Q: What does r²SCAN+D3(BJ) give for W2MoSe6 (P-6m2) (+1.5% biaxial strain in the (0001) plane)?
A: The hole mass (harmonic mean over directions) is 0.833 m_e, the energy relative to the unstrained cell is 6.430 meV/atom and the mean in-plane stress, positive in tension is 3.271 GPa.

Task: estimate the PBEsol+D3 result for CF4 (Cmc21) (remark: doubtful).
Answer: hole mass (harmonic mean over directions) 7.001 m_e

Task: estimate the mBJ result for ZnIn2SnO6 (R3).
Answer: hole mass (harmonic mean over directions) 2.411 m_e and median energy of the optical transitions 10.60 eV

Task: estimate the GGA-PBEsol result for LiCN (Pnma) (+2.4% shear, axes [001] and [010]) (remark: doubtful).
Answer: hole mass (harmonic mean over directions) 6.217 m_e

Task: estimate the LDA result for Ba2YNbO6 (Fm-3m) (-0.5% uniaxial strain along [111]) (remark: doubtful).
Answer: hole mass (harmonic mean over directions) 1.372 m_e

Q: What does MS1 give for CsNaTeSe (P3m1)?
A: The hole mass (harmonic mean over directions) is 1.733 m_e.

Q: What does GFN1-xTB (tight binding) give for GeSi5 (P2/c) ((001) in-plane biaxial strain of +2%) (remark: doubtful: the gap is so narrow that the bands may be inverted)?
A: The hole mass (harmonic mean over directions) is 0.309 m_e.

Q: What does rMS-RPBEl give for Ac2SiI2 (P-3m1) ((0001) in-plane biaxial strain of +2%)?
A: The hole mass (harmonic mean over directions) is 0.602 m_e.